Simulation summary

[r2SCAN] Y7RuO12 [No. 2], far configuration: minimum Ru–Ru separation = 5.246 Å